Calculated properties

| Crystal | Space group | System | Functional | Remark | Result |
|---|---|---|---|---|---|
| Al(CH3)2(ads) → Al(CH3)(ads) + CH3(ads) on RhAl(110) (Al/Rh termination, Al precoverage 9.9 nm⁻²) | - | 1.01 nm² cell | harmonic transition-state theory on optB88-vdW//rev-vdW-DF2 | the same calculation in rev-vdW-DF2 missed its lab check on clean surfaces' barriers; the saddle is mainly another motion than the bond's breaking | 200 °C forward rate constant, log10(k/s⁻¹) 12.6; 300 °C forward rate constant, log10(k/s⁻¹) 12.6; 400 °C forward rate constant, log10(k/s⁻¹) 12.6; log10 of the reverse rate coefficient in s⁻¹ per surface site at 300 °C, for unit coverages of the reacting species 2.5 |
| atomic H adsorbed on Ru(0001) precovered with 1.9 cod per nm² | - | 1.59 nm² cell, cod: 1,5-cyclooctadiene | r2SCAN+rVV10//rev-vdW-DF2 | the same calculation in rev-vdW-DF2 missed its lab check on clean surfaces; the clean surface's cell may differ in width | coverage-induced change in adsorption energy from the clean surface (positive if weaker) 0.16 eV |
| an As vacancy near the interface of HfO2 on GaAs(110) | - | 0.9 Å into the GaAs from interface 1, the upper (110) face of GaAs against HfO2, at a site bonded to 3 Ga + 1 Hf | r2SCAN | one site in one model; includes a wider rearrangement of the stack; the defect moves or rebonds away from this site; not converged with the cell's size; the same calculation in HSE06 missed its lab check | effective correlation energy U_eff at charge state -1 0.55 eV; effective correlation energy U_eff at charge state -2 -0.12 eV |
| LiF(100) | - | reaction Li* + F* + Hacnac(g) → Li vacancy + Li(acnac)(g) + HF(g) (acnac = 4-iminopent-2-en-2-olate) at a top Li atom (originally bonded to 5 F), 1.18 nm² cell | rev-vdW-DF2//r2SCAN+rVV10 | r2SCAN+rVV10 missed its lab check on which materials etch | ΔE_rxn per atom removed (overall reaction) 3.56 eV |
| one Br atom on free-standing monolayer 1H-MoS2 with O in place of one S of the upper face | - | - | r2SCAN+rVV10 | barely checked against measurements | atomic binding energy at the strongest binding site (free-atom reference, exothermic positive) 0.71 eV; ΔE relative to ½ Br2, deepest site 0.44 eV; relative stability vs an adatom on the pristine sheet at the deepest site (negative = more stable) 0.00 eV |
| bare (111)B face of GaAs reconstructed with 2×2 periodicity | - | reaction HCl(g) → Cl* + H* (dissociative adsorption) at two atoms of one trimer (bare As and bare As), 1.66 nm² cell | r2SCAN+rVV10 | - | Cl-As distance in the product between the atoms that were meant to bond 2.80 Å; bond distance of the new H-As bond in the product state 1.50 Å |
| amorphous Ga-Zn oxide (Ga:Zn = 2:1) | - | Ga atom (bonded to 5 O; 3.91 Å from the defect) at an O vacancy holding one H (charge +1; as H on metal; the missing O was bonded to 2 Ga and 2 Zn; nearest metals Ga at 1.7 Å, Ga at 2.2 Å, Zn at 2.5 Å, Zn at 2.5 Å and Zn at 2.9 Å) | r2SCAN | not checked against measurements; a learned potential made the glass; without the cell's charged background, about 0.2 eV higher per unit of positive charge; with the core hole its sign may differ | initial-state gallium 1s core-electron binding energy minus its mean value in the film without defects -0.13 eV; Ga 1s binding energy shift in the initial-state approximation, relative to the same atom without the defect 0.10 eV |
| N2H4* → 2 NH2* on Cp-precovered Rh(111) (1.9 Cp/nm²) | - | 1.57 nm² cell | optB88-vdW//rev-vdW-DF2 | the same calculation in rev-vdW-DF2 missed its lab check on clean surfaces' barriers | activation barrier relative to the adsorbed reactant 0.40 eV; transition-state energy relative to the separately adsorbed products 1.71 eV |
| amorphous In-Ga-Zn-O (In:Ga:Zn = 1:1:4) | - | Ga atom (bonded to 4 O; 3.37 Å from the defect) at an O vacancy (charge +2; the missing O was bonded to 1 In, 1 Ga and 2 Zn; nearest metals Zn at 2.1 Å, Zn at 2.3 Å, Ga at 2.3 Å, In at 2.6 Å and Ga at 2.9 Å) | HSE06 on r2SCAN geometries | such values missed their lab check; a learned potential made the glass | NQCC C_Q for Ga-71 14.8 MHz |
| bare (111)-oriented iridium surface | - | surface Ir atom (bonded to H and 9 Ir, and to Si of the adsorbate; 0.1 Å above the adsorbate-free surface's top heavy atom; one of 2 alike) beside reacted SiH2(NEt2)2 (split into C8H20N2Si (on Ir) and 2 × H (on Ir)), coverage 0.63 per nm² | r2SCAN on r2SCAN+rVV10 geometries | other products may be lower | ground-state q_Bader(Ir) -0.49 e; Bader charge of Ir with the core hole (hole charge included) -0.58 e; difference between the highest and lowest initial-state Ir 4f7/2 shifts of like atoms 0.18 eV |
| P on Al sites at the coincidence-matched interface of Si-terminated 3C-SiC(111) with Al3Sc(111) | - | one solute atom per 1.16 nm², matched at 4:13 surface cells, rotated by 13.9°, SiC strained by 4.1% and 4.1% | RPBE | the same calculation in r2SCAN missed its lab check; an idealized interface, with no sites tried inside the SiC; the conductor would break within itself first; includes a transfer of charge that parted faces wouldn't have | Rice-Wang change in cleavage work per impurity atom (negative when embrittling), impurity left on the SiC side of the cleaved interface -0.17 eV |
| beta-Ga2O3 | - | Re dopant on a Ga site (ReGa), on the Ga site with 6 O neighbours at a mean 2.00 Å, net spin 2 μB at charge +2 and 3 μB at charge +1 | DD-r2SCAN | the carrier changes its orbital on the way; the host also self-traps holes; from an extrapolated curve; such barriers missed their lab check, and real ones can be far lower | ΔE_b for hole capture, q = +1 (classical, from potential energy curves along the configuration coordinate) 0.35 eV |
| F on O's site in amorphous In-Ga-Zn oxide (In:Ga:Zn = 3:2:1) | - | mean over sites | r2SCAN + transition-state theory | a learned potential made the glass; not checked against measurements; a lower hop is often missed; one hop doesn't show how mobile it is | log₁₀(k/s⁻¹) for the lowest-barrier F hop to another site, q = +1, 100 °C -6.9; log₁₀(k/s⁻¹) for the lowest-barrier F hop to another site, q = +1, 250 °C -1.2; log₁₀(k/s⁻¹) for the lowest-barrier F hop to another site, q = +1, 400 °C 2.0 |
| In on Al's site near the interface of Al2O3 on As-terminated In0.5Ga0.5As(001) | - | 5.1 Å into the amorphous Al2O3 from interface 1, the upper As-terminated (001) face of In0.5Ga0.5As against Al2O3, at a site bonded to 5 O | TASK | one site in one model; shallow levels aren't counted; includes a wider rearrangement of the stack | thermodynamically stable charge state for E_F at the In0.5Ga0.5As valence band maximum 0.00 e; q (E_F at In0.5Ga0.5As CBM) -2 e |
| GaSb (F-43m) with Si on 6.25% of the Sb sites (1.1×10²¹ cm⁻³) | - | periodic array of neutral dopants, at the undoped r2SCAN+rVV10 lattice, no spin-orbit coupling | r2SCAN | not checked against measurements | calculated undoped host band gap 0.505 eV |
| wurtzite-phase Al0.67Sc0.33N(0001) layer between two tungsten (110) contacts held at the same potential | - | 8 cation planes thick, ordered alloy with zigzag chains of the rarer cation, bcc W strained to fit the film, abrupt single-domain model, with 1/3 N removed for each outermost cation at its top interface | LDA on r2SCAN+rVV10 geometries | not checked against measurements; such voltages were far off in lab checks, mostly with the wrong sign | V_bi at D = 0 (top electron barrier minus bottom) -0.17 V |
| short-circuited Rh(111)/Hf0.5Zr0.5O2(111)/Rh(111) capacitor with the film in the ferroelectric Pca2_1 phase | - | 6 cation planes thick, ordered alloy, fcc Rh strained to fit the film, abrupt single-domain model, polarization counted from cubic fluorite, polarized from bottom to top, with one O vacancy just under cation plane 3 from the bottom (by its place in the cubic fluorite), on a site that is threefold in the bulk, one per 45 Å², neutral cell, planes counted from the interface that the polarization points away from | r2SCAN+rVV10 | not checked against measurements; the defect may be spread over several sites | Bader charge averaged over the cations in cation plane 1 2.53 e; Bader charge averaged over the cations in cation plane 2 2.67 e; Bader charge averaged over the cations in cation plane 3 2.66 e; Bader charge averaged over the cations in cation plane 4 2.67 e; Bader charge averaged over the cations in cation plane 5 2.67 e; Bader charge averaged over the cations in cation plane 6 2.53 e |
| Ni at the Σ13 (431)[-111] symmetric tilt grain boundary in bcc Mo | - | one solute atom per 1.01 nm² | r2SCAN | only its sign was checked against measurements | Rice-Wang change in cleavage work per impurity atom (negative when embrittling), impurity at its minimum-energy site on either cleaved surface -0.20 eV; ΔW_sep (solute at its lowest-energy fracture-surface site) -0.03 J/m² |
| MgO | Fm-3m | vanadium (V, which isn't a vacancy) on Mg's site, charge 0, spin 3/2, about Oh symmetry, nucleus: O with 5 Mg at 2.08 to 2.11 Å and 1 V at 2.14 Å, 2.14 Å from the atom with the most spin, mean of 6 alike | DD-PBE0 on HSE06 geometries | - | ¹⁷O Fermi contact term 1.12 MHz; ¹⁷O dipolar hyperfine coupling T (A∥ = a_iso + 2T) 0.89 MHz; C_Q(¹⁷O) -0.61 MHz; integrated spin magnetization in the atom's Voronoi volume 0.044 electrons |
| In-Zn-O in the amorphous phase (In:Zn at. ratio 1:3) | - | O atom (bonded to 2 In and 3 Zn; to 1 In and 3 Zn without the defect; 3.10 Å from the defect) at interstitial H (charge -1; as a hydroxyl; nearest metals Zn at 2.2 Å, Zn at 2.4 Å, Zn at 2.5 Å, Zn at 2.5 Å and Zn at 2.6 Å) | HSE06 on r2SCAN geometries | such values missed their lab check; a learned potential made the glass; it may ionize in a larger cell; metals trap two of the electrons, and in HSE06 such forms are almost never as stable as charge +1 | C_Q(¹⁷O) -2.56 MHz |
| reaction HfHCp(NH)Cl* → HfCp(NH)Cl* + H* on Hf/N-terminated HfN(100) | - | - | r2SCAN+rVV10//rev-vdW-DF2 | the same calculation in rev-vdW-DF2 missed its lab check | activation barrier relative to the adsorbed reactant 0.76 eV |
| (0001) surface of β-Si3N4 terminated by Cl (6.0 nm⁻²) and NH (6.0 nm⁻²) | - | etch step (*N)2(*NH)SiCl + HCl(g) + H2O(g) → (*N)(*NH)SiCl2 + *NH + H2O(g) (HCl breaking the Si-N back bond (to *N), with H2O as the proton's relay), 1.50 nm² cell | HSE06-D3(BJ)//r2SCAN+rVV10 with a CCSD(T) cluster correction | not checked against measurements | simultaneous adsorption energy of both reactant molecules (below zero when bound) -0.47 eV |
| trigonal Ta2N | P-31m, trigonal | rhodium impurity atoms dissolved, rich limits set by the pure elements or spontaneous vacancies, ignoring other compounds | r2SCAN | this method missed its lab check | equilibrium E_a for Ta-vacancy-assisted diffusion from the ground-state site, Ta-rich 5.37 eV; Q (V_Ta mechanism, equilibrium, N-rich, from the most stable site) 3.83 eV |
| cubic AlNb3 | Pm-3n, cubic | suspended (110)-oriented film, 0.64 nm in thickness,, 7 atomic layers, both faces Nb-terminated and cut 0.92 Å above the next Al layer, 300 K, current along [1-10] | PBEsol on rescaled r2SCAN geometries | not checked against measurements | ballistic conductance per unit width for a Fermi level shift of -0.2 eV 5.81 G₀/nm; ballistic conductance per unit width for a Fermi level shift of -0.1 eV 4.73 G₀/nm; ballistic conductance per unit width for a Fermi level shift of +0.1 eV 3.39 G₀/nm; ballistic conductance per unit width for a Fermi level shift of +0.2 eV 3.83 G₀/nm |
| zinc-blende InP | F-43m | Mg on In's site next to S on P's site, charge 0, atom: S with 1 Mg at 2.53 Å and 3 In at 2.62 Å, part of the defect | HSE06 ΔSCF on r2SCAN geometries | such values missed their lab check, which had only other elements; one k-point can split like atoms by about 0.3 eV | S 2p core-level binding energy shift relative to substitutional S on the P site in charge state +1 -0.34 eV |
| Mg_Sc at the Σ11 (113)[1-10] STGB in L1₂ Al3Sc | - | 0.9 solute atoms per nm² | r2SCAN + Landauer transport | this method missed its lab check on pure metals' clean boundaries; may not be converged | Δγ_GB (specific resistance change from the clean GB) -0.080 fΩ m²; RA 1.65 fΩ m²; average reflection probability R 48.6 %; area-normalised Landauer conductance, G/A 0.2940 ×10¹⁵ S/m² |
| hexagonal La2O3 | - | Sn dopant on a La site (SnLa), net spin 1 μB at charge 0 and 0 μB at charge -1 | r2SCAN | one charge is never the lowest (negative U); this method missed its lab check | acceptor ionization energy (0/−) 2.01 eV; (0/−) thermodynamic transition level below the conduction band edge 2.21 eV |
| SiH3/RhSi(011) (MnP-type, b < a < c setting, Si-terminated) with 12.6 Si/nm² preadsorbed | - | 1.58 nm² cell | RPBE//rev-vdW-DF2 | the same calculation in rev-vdW-DF2 missed its lab check on clean surfaces; an adsorbed state may be short-lived; the search may have missed a lower arrangement of the layer | coverage-induced change in adsorption energy from the clean surface (positive if weaker) 0.26 eV |
| tungstenite (WS2) | P63/mmc, hexagonal | H-Nb pair (H_i–Nb_W), 2H polytype, at the measured lattice, charge 0, C2v symmetry | HSE06 | - | interatomic distance d_H–W from the defect H, averaged over 2 adjacent W atoms 1.836 Å |
| amorphous In-Ga-Zn-O (In:Ga:Zn = 1:4:1) | - | Ga atom (bonded to 4 O; 3.47 Å from the defect) at an O vacancy holding one H (charge +1; as H on metal; the missing O was bonded to 3 Ga; nearest metals Ga at 1.8 Å, Ga at 2.0 Å, Ga at 2.5 Å, Ga at 3.4 Å and In at 3.6 Å) | LAK on r2SCAN geometries | such values missed their lab check; a learned potential made the glass | NQCC C_Q for Ga-71 -22.4 MHz |
| cubic Y2O3 | Ia-3, cubic | H-Al pair (H_i–Al_Y), charge 0, spin 1/2, on the Y site with 6 O at a mean 2.28 Å, about C1 symmetry, nucleus: O with 4 Y at 2.24 to 2.30 Å and 1 H at 2.45 Å, 2.45 Å from the atom with the most spin | PBEsol on HSE06 geometries | this charge is never the stable one | ¹⁷O Fermi contact term -7.19 MHz; ¹⁷O dipolar hyperfine coupling T (A∥ = a_iso + 2T) -5.80 MHz; C_Q(¹⁷O) 0.97 MHz; integrated spin magnetization in the atom's Voronoi volume 0.035 electrons |
| diffusion of the pair of substitutional O and a vacancy on N sites along the Σ13 (31-40) twin boundary in WC-type TaN | - | - | RPBE | not checked against measurements | point-defect segregation energy from bulk TaN (negative if exothermic) -3.60 eV |